r2SCAN+U run on LiCrVP2O10H2 (#1) finished: nearest-neighbour H–O distance = 0.98 Å, nearest-neighbour P–O distance = 1.51 Å, nearest-neighbour V–O distance = 1.86 Å, nearest-neighbour Li–O distance = 1.90 Å, nearest-neighbour Cr–O distance = 1.93 Å
r2SCAN+rVV10 run on VBaKS4 (#11) finished: nearest-neighbour V–S distance = 2.13 Å, nearest-neighbour Ba–S distance = 3.12 Å, nearest-neighbour K–S distance = 3.25 Å
r²SCAN run on CuNi8Ca3 (#160) finished: Ni–Ni nearest-neighbor distance = 2.40 Å, nearest-neighbour Ni–Cu distance = 2.72 Å, nearest-neighbour Ca–Ni distance = 2.75 Å
r²SCAN run on Co6HfSi6 (#191) finished: nearest-neighbour Co–Si distance = 2.33 Å, Si–Si nearest-neighbor distance = 2.33 Å, nearest-neighbour Hf–Si distance = 2.57 Å
r²SCAN run on Mg2GaO5B (#55) finished: nearest-neighbour B–O distance = 1.37 Å, nearest-neighbour Ga–O distance = 1.93 Å, nearest-neighbour Mg–O distance = 1.97 Å
r2SCAN+U run on CsNiPO4·6H2O (F-43m) finished: nearest-neighbour H–O distance = 0.99 Å, nearest-neighbour P–O distance = 1.55 Å, nearest-neighbour Ni–O distance = 2.05 Å, nearest-neighbour Cs–O distance = 3.56 Å
r²SCAN run on SnY5Si2 (#140) finished: nearest-neighbour Y–Si distance = 2.91 Å, nearest-neighbour Y–Sn distance = 3.29 Å
r2SCAN+rVV10 run on KGeI2Cl (P21/m) finished: nearest-neighbour Ge–Cl distance = 2.29 Å, nearest-neighbour Ge–I distance = 2.83 Å, nearest-neighbour K–Cl distance = 3.11 Å